{"compound": "the reaction BCl3* → BCl2* + Cl* on Rh(100)", "method": "r²SCAN+rVV10//rev-vdW-DF2", "remark": "the same calculation in rev-vdW-DF2 missed its lab check", "activation energy (E_a) relative to the adsorbed reactant state [eV]": 0.08, "apparent activation barrier, referenced to the gas-phase reactant [eV]": -1.94}
{"compound": "reaction dmap* → CH3N(CH3)CH2C(CH3)O* + H* on Al/Ni-terminated NiAl(110) precovered with 6.4 O per nm²", "system": "0.94 nm² cell, dmap: 1-dimethylamino-2-propoxide", "method": "harmonic transition-state theory on rev-vdW-DF2", "remark": "this method missed its lab check on clean surfaces' barriers; the barrier may be too high, as the path starts above the reactants' lowest state; the surface itself rearranges; the search may have missed a lower arrangement of the layer", "base-10 logarithm of the forward reaction rate constant in s⁻¹ at 200 °C": 0.4, "base-10 logarithm of the forward reaction rate constant in s⁻¹ at 300 °C": 2.8, "base-10 logarithm of the forward reaction rate constant in s⁻¹ at 400 °C": 4.6}
{"compound": "rutile tin dioxide", "space_group": "P42/mnm", "system": "In-on-Sn substitution complexed with a Ga-on-Sn substitution, charge -1, spin 1/2, about Cs symmetry, nucleus: Sn with 6 O at 2.04 to 2.07 Å, 4.78 Å from the atom with the most spin", "method": "DFT-HSE06", "remark": "the isotropic part lacks core polarization", "Fermi contact term of the ¹¹⁹Sn hyperfine interaction [MHz]": 13.7, "A_dip(¹¹⁹Sn) (A∥ = A_iso + 2A_dip) [MHz]": 0.41}
{"compound": "the first transition state in the aqueous cleavage of the Si-O bond of Si(OSiH3)F2-OSiH3 (a cluster model of SiO2) by F⁻", "system": "1 further explicit water, etchant at 1 mol/L, associative path; at this point: Si-F forms", "method": "ωB97M-V/SMD//B3LYP-D4", "Si-O Wiberg bond order (bond to the leaving group)": 0.77, "IAO atomic charge at the Si centre [e]": 2.07, "intrinsic atomic orbital (IAO) charge of the departing oxygen [e]": -1.02, "Si-F Wiberg bond order (forming bond)": 0.04}
{"compound": "amorphous In-Ga oxide (In:Ga = 1:2)", "system": "O atom (neighbours Ga at 1.86 Å (which has 4 O), Ga at 2.12 Å (5 O), In at 2.18 Å (6 O), In at 2.20 Å (6 O)), defect-free, quenched sample 1, 1 eV broadening, energy scale calibrated to ZnO's measured peak", "method": "LAK with a full core hole on r²SCAN geometries", "remark": "such values missed their lab check; a learned potential made the glass", "O K-edge onset energy (σ = 0.25 Mb) [eV]": 532.37, "spectral centroid E_c of the oxygen K-edge absorption in the range 528 to 548 eV [eV]": 538.72, "photon energy of the 1st of 3 absorption maxima at the oxygen K edge [eV]": 534.4, "energy of the 2nd of 3 maxima in the oxygen K-edge X-ray absorption spectrum [eV]": 539.1, "photon energy at the 3rd of 3 O K-edge absorption maxima [eV]": 544.5}
{"compound": "transition state for the gas-phase protolysis reaction SiF4 + CH3C(O)OH → SiF3OC(CH3)(O) + HF", "system": "reaction path with spin multiplicity 1", "method": "ωB97X-D3(BJ)", "length of the Si-F bond being cleaved [Å]": 2.12, "Si-F Mayer bond order (breaking bond)": 0.39, "length of the H-O bond being cleaved [Å]": 1.36, "H-O Mayer bond order (breaking bond)": 0.31, "length of the forming Si–O bond [Å]": 1.68, "MBO(Si···O) for the bond being formed": 0.94}
{"compound": "the gas-phase oxidative addition Ir(MeCp) + H2S → IrH(MeCp)(SH)", "method": "ωB97M-V//ωB97X-D3(BJ)", "remark": "this method missed its lab check on transition metals' reaction enthalpies; strong spin-orbit coupling is left out", "H(products) − H(reactants) at 298 K [kJ/mol]": -357.8, "ΔG_r at 1 bar and 100 °C [kJ/mol]": -293.0, "ΔG_r at 1 bar and 200 °C [kJ/mol]": -275.4, "ΔG_r at 1 bar and 300 °C [kJ/mol]": -257.9, "ΔG_r at 1 bar and 400 °C [kJ/mol]": -240.5}
{"compound": "neutral hydrolysis of the B–O bond of the borosilicate glass model cluster B(OH)2–OSi(OH)3 in water", "system": "no added explicit water, 1 mol L⁻¹ etchant, direct reaction path bypassing any adduct", "method": "B3LYP-D4/C-PCM", "remark": "this method missed its lab check", "Gibbs free energy rise ΔG (25 °C, between the two barrier-defining points of ωB97M-V) [kJ/mol]": 136.6}
{"compound": "AlAs (aluminum arsenide)", "space_group": "F-43m", "system": "Al primary knock-on atom (PKA), PKA bonded to 4 As, 144-atom supercell, T = 0 K, recoil about 3° off [111] and 3° from the direction to a bonded neighbor, impact parameter 0.1 Å with the As atom 2.5 Å ahead, single trajectory at a PKA energy of 24.8 eV", "method": "r²SCAN molecular dynamics", "recoil atom kinetic energy after 37.09 fs [eV]": 6.10, "recoil atom kinetic energy after 54.31 fs [eV]": 5.78, "recoil atom kinetic energy after 81.99 fs [eV]": 1.64, "recoil atom kinetic energy after 122.46 fs [eV]": 0.33, "recoil atom kinetic energy after 180.34 fs [eV]": 0.59, "recoil atom kinetic energy after 272.87 fs [eV]": 0.12}
{"compound": "gaseous MoCp(NO)", "system": "name: (cyclopentadienyl)(nitrosyl)molybdenum", "method": "G0W0@ωB97X-D3(BJ)//ωB97X-D3(BJ)", "remark": "not checked against measurements; a ground state's spin is unsure; spin-contaminated", "negative of the energy of occupied level 7 relative to vacuum, counted from the highest, degenerate levels grouped [eV]": 10.1, "negative of the energy of occupied level 8 relative to vacuum, counted from the highest, degenerate levels grouped [eV]": 13.6, "negative of the energy of occupied level 9 relative to vacuum, counted from the highest, degenerate levels grouped [eV]": 13.9, "negative of the energy of occupied level 10 relative to vacuum, counted from the highest, degenerate levels grouped [eV]": 14.0, "negative of the energy of occupied level 11 relative to vacuum, counted from the highest, degenerate levels grouped [eV]": 14.2, "negative of the energy of occupied level 12 relative to vacuum, counted from the highest, degenerate levels grouped [eV]": 14.3}
{"compound": "SiO2 on Si0.5Ge0.5(001) pseudomorphic to Si", "system": "Si dangling bond (backed by two Si and one Ge, a model of the Pb1 centre) near the interface, 1.0 Å into the Si0.5Ge0.5 from interface 1, total charge 0, reaction: Si-H → bare Si + H on a nearby anion", "method": "RPBE", "remark": "one path at one site in one model; the same calculation in HSE06 missed its lab check", "forward barrier height [eV]": 2.41, "activation energy for the reverse reaction, E_a,r [eV]": 0.23, "energy change of the reaction (products minus reactants) [eV]": 2.17}
{"compound": "C_O-H complex near the a-HfO2/a-InGaZn4O7 interface", "system": "d_int = 3.7 Å (in a-InGaZn4O7, from interface #1)", "method": "TASK", "remark": "one site in one model; shallow levels aren't counted; the passivant doesn't stay bonded at the defect; includes a wider rearrangement of the stack", "lowest-formation-energy charge state across the whole amorphous InGaZn4O7 band gap [e]": 5}
{"compound": "reaction of HF with Si(OH)3–OSi(OH)3 (model compound for SiO2) that cleaves the Si–O linkage in aqueous solution", "system": "microsolvated by 4 extra waters, 1 mol/L etchant, associative route", "method": "ωB97M-V/C-PCM//B3LYP-D4", "remark": "this method missed its lab check; the change with temperature is unreliable", "base-10 logarithm of the per-bond Eyring rate in s⁻¹ at 80 °C and an etchant concentration of 1 mol L⁻¹": 1.6}
{"compound": "the third transition state in the aqueous cleavage of the Ge-Ge bond of GeH2(GeH3)-GeH3 (a cluster model of germanium) by F⁻", "system": "6 further explicit waters, etchant at 1 mol/L, direct path with no adduct; at this point: H transfer", "method": "B3LYP-D4/C-PCM", "length of the Ge–Ge bond to the leaving group [Å]": 4.240, "magnitude of the imaginary wavenumber [cm⁻¹]": 1363}
{"compound": "Me-amd adsorbed on Co(0001)", "system": "Me-amd: N,N'-dimethylacetamidinate", "method": "r²SCAN+rVV10//rev-vdW-DF2", "remark": "the same calculation in rev-vdW-DF2 missed its lab check", "formation energy relative to CH4(g), NH3(g) and H2(g) [eV]": 3.52}
{"compound": "β-Si3N4(0001) with 6.0 NH2/nm² and 6.0 NH/nm²", "system": "band of the Si-N stretch of NH bonded to Hf and Si (one mode per cell) at the reacting site after the step N-H* + Hf(NEtMe)4 → N-Hf(NEtMe)3* + HNEtMe, slab model with a cell area of 1.5 nm²", "method": "DFT-PBEsol", "remark": "such values missed their lab check in r2SCAN+rVV10; the product may have lower forms", "harm. freq. [cm⁻¹]": 867}
{"compound": "a-InGaZnO (In:Ga:Zn = 2:1:1)", "system": "Ga atom (neighbours O at 1.81, 1.85, 1.87 and 1.91 Å; nearest metal In at 3.02 Å), defect-free quenched configuration #8", "method": "HSE06 ΔSCF on r²SCAN geometries", "remark": "not checked against measurements; a learned potential made the glass", "Ga 2p BE shift vs. mean Ga BE of the defect-free film [eV]": 0.11}
{"compound": "aminated monoclinic HfO2(001), with 3.8 bridging NH2 and 3.8 bridging OH per nm²", "system": "Sn atom (in C8H25N4Sn; bonded to 4 N, and to N of the surface) of reacted Sn(NMe2)4 (turned into C8H25N4Sn (with H from the slab, on Hf and N)), coverage 0.95 per nm²", "method": "r²SCAN ΔSCF on r²SCAN+rVV10 geometries", "remark": "not checked against measurements; the surface is metastable, as it has a lower form; other products may be lower", "ΔBE of Sn 3d5/2 vs. 4-fold N-coordinated Sn in gas-phase Sn(N(CH3)2)4 [eV]": -0.82, "initial-state part of the Sn 3d5/2 shift (relative to Sn bonded to 4 N in gaseous Sn(NMe2)4) [eV]": 0.17, "final-state (screening) part of the Sn 3d5/2 shift (relative to Sn bonded to 4 N in gaseous Sn(NMe2)4) [eV]": -0.99}
{"compound": "amorphous InGaO_x (In/Ga = 1/5)", "system": "O atom (bonded to 3 Ga at 1.86 to 1.89 Å), defect-free quenched configuration #7", "method": "LAK on r²SCAN geometries", "remark": "such values missed their lab check; a learned potential made the glass", "NQCC C_Q for ¹⁷O [MHz]": 4.15}
{"compound": "the reaction CH3OH* → CH3* + OH* on Mo(321) precovered with 6.3 I per nm²", "system": "1.11 nm² cell", "method": "harmonic transition-state theory on RPBE//rev-vdW-DF2", "remark": "a structure isn't fully relaxed; the program warned about an electronic state", "base-10 logarithm of the forward reaction rate constant in s⁻¹ at 200 °C": -0.7, "base-10 logarithm of the forward reaction rate constant in s⁻¹ at 300 °C": 1.9, "base-10 logarithm of the forward reaction rate constant in s⁻¹ at 400 °C": 3.7, "log10 of the backward rate constant in site⁻¹ s⁻¹ at 300 °C and unit coverages": -7.8, "log10 γ (reaction probability per gas-phase collision with the surface, no blocking by the layer, 300 °C)": -15.1}
{"compound": "gaseous SiCl3(dmae)", "system": "name: trichloro(2-dimethylaminoethoxy)silane", "method": "binary-encounter-Bethe (BEB) theory on Hartree-Fock orbitals with an ωB97M-V threshold", "remark": "this method missed its lab check", "maximum total ionisation cross section by electron impact [Å²]": 24.8}
{"compound": "a-InGaZnO (In:Ga:Zn = 2:1:3)", "system": "O atom (neighbours Ga at 1.79 Å (which has 4 O), In at 2.13 Å (5 O), In at 2.17 Å (4 O); 2.68 Å from the defect) at an O vacancy (charge 0; the missing O was bonded to 1 In, 2 Ga and 1 Zn; nearest metals Ga at 1.5 Å, In at 1.9 Å, Zn at 2.0 Å, Ga at 2.4 Å and In at 3.2 Å), broadening of 1 eV, energy axis shifted so the ZnO peak matches experiment", "method": "r²SCAN with half a core hole", "remark": "such values missed their lab check; a learned potential made the glass", "O K-edge onset energy (σ = 0.25 Mb) [eV]": 531.42, "spectral centroid E_c of the oxygen K-edge absorption in the range 528 to 548 eV [eV]": 538.64, "photon energy of the 1st of 4 absorption maxima at the oxygen K edge [eV]": 533.0, "energy of the 2nd of 4 maxima in the oxygen K-edge X-ray absorption spectrum [eV]": 535.1, "photon energy at the 3rd of 4 O K-edge absorption maxima [eV]": 538.6, "E_peak (O K-edge XAS, peak 4 of 4) [eV]": 541.5}
{"compound": "Ta2C (tantalum hemicarbide)", "space_group": "P-3m1", "system": "Re-on-Ta substitution", "method": "RPBE on r²SCAN geometries", "remark": "not checked against measurements", "dissolution energy of Re with elemental bulk Re and Ta as reference states [eV]": 1.20}
{"compound": "AlCl2 adsorbed on the mixed aluminum/iridium-terminated (110) face of IrAl already covered with 11.7 fluorine atoms per square nanometer", "system": "periodic surface cell of 1.02 square nanometres", "method": "RPBE//rev-vdW-DF2", "remark": "the same calculation in rev-vdW-DF2 missed its lab check on clean surfaces; the surface itself rearranges; an adsorbed state may be short-lived; the layer has a lower arrangement that the search missed; may include a further rebuilding of the surface", "formation energy referenced to solid Al and gas-phase HCl and H2 [eV]": -3.75}
{"compound": "perovskite BaTiO3 with 4 Sr for Ba and 4 Hf for Ti in 8 formula units", "system": "one quasi-random cell, stress-free, space group P1, pseudocubic axes a ≤ b ≤ c", "method": "r²SCAN+rVV10", "remark": "not checked against measurements; the cell is polar, so this may be a frozen ferroelectric's response; includes local shifts around the defects", "ionic contribution to the polarization based on formal charges [μC/cm²]": 8.6}
{"compound": "beta-silicon carbide", "system": "Si vacancy complexed with a N-on-C substitution, minimum-energy configuration at every charge state", "method": "DFT-HSE06", "remark": "the spin is unsure; not checked against measurements", "lowest eigenvalue of the elastic dipole tensor in charge state 0 (positive for lattice expansion) [eV]": -2.8, "middle principal value of the elastic dipole tensor P_ij at q = 0 (positive = expands the crystal) [eV]": -0.8, "maximum eigenvalue of the elastic dipole tensor P_ij for q = 0 (positive = expansive) [eV]": 7.2}
{"compound": "reaction Al(C2H5)(dmap)* → Al(C2H5)* + dmap* on Al/Cu-terminated η2-CuAl(001) (axes b < c < a)", "system": "dmap: 1-dimethylamino-2-propoxide", "method": "r²SCAN+rVV10//rev-vdW-DF2", "remark": "the same calculation in rev-vdW-DF2 missed its lab check; DFT didn't follow the whole path", "activation energy (E_a) relative to the adsorbed reactant state [eV]": 1.08}
{"compound": "transition state of the gas-phase ligand exchange Ni(CH2CHCH2)Cp + SiH2I2 → NiCpI + SiH2ICH2CHCH2", "system": "singlet pathway, elementary step 2 of 2", "method": "ωB97X-D3(BJ)", "magnitude of the imaginary wavenumber [cm⁻¹]": 145, "Ni···Si separation in the additional bonding contact between the reactants [Å]": 2.24, "Mayer bond order of the extra nickel–silicon bond connecting the two reactant fragments": 0.57, "Σq_Hirshfeld (atoms of reactant 1) [e]": 0.21}
{"compound": "the reaction Ir(CH2CHCH2)(CO)3(g) + 7 H2O2(g) → Ir(s) + 3 CO2(g) + 3 CO(g) + 3/2 H2(g) + 8 H2O(g)", "method": "ωB97M(2) with measured sublimation enthalpies", "remark": "the same calculation in ωB97M-V missed its lab check", "ΔH_298K for the reaction [eV]": -21.28}
{"compound": "CoSi2", "space_group": "Fm-3m", "system": "Cr on Co's site", "method": "DFT-r2SCAN", "remark": "not checked against measurements", "dissolution energy of Cr with elemental bulk Cr and Co as reference states [eV]": 2.44}
{"compound": "zinc blende gallium arsenide", "system": "As vacancy complexed with a Cu-on-Ga substitution, charge state -1", "method": "DFT-r2SCAN", "remark": "such values missed their lab check, which had only other elements; one k-point can split like atoms by about 0.3 eV", "average change in gallium 2p binding energy from its perfect-crystal value for 2 atoms 2.8 Å from the defect center (initial-state approximation) [eV]": 0.26, "initial-state Ga 2p core-level shift ΔE_B with respect to the perfect crystal for the atom at 3.5 Å from the defect centre [eV]": 0.49, "average change in gallium 2p binding energy from its perfect-crystal value for 4 atoms 4.1 Å from the defect center (initial-state approximation) [eV]": -0.43, "initial-state Ga 2p core-level shift ΔE_B with respect to the perfect crystal for the atom at 4.8 Å from the defect centre [eV]": -0.35, "average change in gallium 2p binding energy from its perfect-crystal value for 2 atoms 4.9 Å from the defect center (initial-state approximation) [eV]": -0.34}
{"compound": "boundary diffusion of Sc in hcp Ru along the (11-21)[1-100] symmetric tilt boundary", "method": "DFT-PBEsol", "remark": "the same calculation in r2SCAN missed its lab check", "activation energy for diffusion along [1-100] (including any defect formation energy) [eV]": 3.47, "activation energy for diffusion along [11-2-6] (including any defect formation energy) [eV]": 3.47, "minimum activation energy over directions, referenced to bulk diffusion [eV]": -1.61, "Q_gb − Q_v + E_seg (minimum over directions, E_seg < 0 for segregation) [eV]": -2.22}